{"formula": "SrSn3O4", "sg": "Cm, no. 8", "case": "on the lattice of CdSn3O4", "xc": "HSE06@PBE", "calculated minimum direct band gap [eV]": 1.608}
{"formula": "YSc2GaN4", "sg": "I4/mmm, no. 139", "case": "on the lattice of YSc2InN4", "xc": "DFT-PBEsol", "bulk elastic modulus [GPa]": 149}
{"formula": "YSc4N5", "sg": "R-3m, no. 166", "case": "+1.6% biaxial strain in the (10-10) plane, other dimensions held", "xc": "DFT-PBEsol", "calculated energy band gap [eV]": 0.00}
{"formula": "YMn2O4", "sg": "C2/c, no. 15", "xc": "PW91", "remark": "not the ground state", "net magnetization [Bohr magnetons per atom]": 1.29}